Ti4Fe3Rh (space group Im-3m) was studied in r2SCAN meta-GGA, where its theoretical band gap equals 0.00 eV.
F1 Li1 O2 V1 (space group Cc, no. 9) was studied in r2SCAN+rVV10, where its largest atomic moment equals 0.79 μB, its magnetisation equals 0.25 T, its size of the spin polarisation at Fermi level equals 100 % and its lead of parallel spins over the best other order equals 15 meV per magnetic atom.